DFT results

When Ag6 Se1 Te2 [#12] is calculated with r2SCAN + SOC (remark: The undoped crystal's own electrons and holes change the coefficient by 10 μV/K or more up to 10¹⁹ per cm³ at 300 K, up to 10²⁰ at 600 K and up to 10²⁰ at 900 K, and the second set's often at heavier doping and lower temperature too. Those values, of which some even have their sign reversed, hang on the gap, and on giving electrons and holes the same relaxation time. r2SCAN usually makes a gap too narrow. HSE06 gives these bands a gap of 0.07 eV), the intrinsic S(300 K) along the σ_max axis is -63 μV/K, the intrinsic S(600 K) along the σ_max axis is -43 μV/K, the intrinsic S(900 K) along the σ_max axis is -29 μV/K, the Seebeck coefficient α without doping (second most conductive axis, T = 300 K) is -119 μV/K, the Seebeck coefficient α without doping (second most conductive axis, T = 600 K) is -81 μV/K and the Seebeck coefficient α without doping (second most conductive axis, T = 900 K) is -68 μV/K.
We ran r2SCAN+U on double perovskite Ba2MnWO6 (at 300 kelvin) and found that its κ_lat is 4.3 W/m·K, its lattice thermal conductivity without isotope scattering is 4.3 W/m·K, its κph with boundary scattering for 100 nm grains is 3.4 W/m·K, its lattice thermal diffusivity is 1.8 mm²/s, its volumetric specific heat at constant volume is 2.45 MJ/(m³ K) and its Cv-weighted anharmonic phonon linewidth as % of frequency is 2.2.
We ran r2SCAN on Ca3 Ge4 Pd4 [#71] (at 300 kelvin) (remark: metallic, and in good metals electrons carry most of the heat; the lattice part leaves out scattering by electrons, so may be too high) and found that its κL along a is 1.4 W/m·K, its phonon thermal conductivity along b is 2.2 W/m·K and its κL,c is 1.8 W/m·K.
When Mn5Si3-type V5Si3 is calculated with r2SCAN, the frequency-pressure slope of the highest phonon mode is 4.2 cm-1/GPa, the Grüneisen parameter of the highest-frequency mode is 1.52 and the modulus of volume elasticity is 178 GPa.
We ran r2SCAN+rVV10 on Ag1 Te3 [#229] and found that its vibrational free energy at 50 K is 14 meV atom⁻¹, its vibrational free energy at 100 K is 5 meV atom⁻¹, its vibrational free energy at 200 K is -29 meV atom⁻¹, its vibrational free energy at 298 K is -75 meV atom⁻¹, its vibrational free energy at 600 K is -260 meV atom⁻¹ and its vibrational free energy at 1000 K is -565 meV atom⁻¹.
We ran r2SCAN+rVV10 on TlRe3Se4Cl2 [P-1] and found that its averaged Tl self-IFC is 20 N/m, its averaged Re self-IFC is 511 N/m, its averaged Se self-IFC is 172 N/m and its averaged Cl self-IFC is 79 N/m.
We ran r2SCAN on RbGaH2AsO4F3 [C2/c] and found that its position of the strongest infrared absorption band is 3197 cm^-1, its highest infrared intensity among the vibrational modes is 4068 km/mol, its total intensity of the IR-active modes is 7811 km/mol and its highest polar LO phonon frequency is 3281 cm^-1.
We ran r2SCAN+rVV10 on Ba2CaIn2As4 [C2/m] (at 600 K) and found that its percentage ratio of third-order to harmonic forces under classical thermal sampling is 29, its % of heat-carrying phonon scattering from 4ph processes is 12 and its percentage contribution of tunneling to thermal conductivity is 18.